Calculated properties

| crystal | space group | case | theory | result |
|---|---|---|---|---|
| Pt4Ag2Se3S3 | P3m1 | - | HSE | calculated E_g 0.86 eV |
| Sn3Ge11Si2 | P3m1 | Al substituting for Ge (site 8 of 11), 1 in 33 | r²SCAN | unit-cell parameter a 4.090 Å; lattice constant c 27.12 Å; doped-site bond distance d_avg, averaged over the 4 nearest neighbours 2.481 Å; ΔV/V (per-atom volumes) -0.307 % |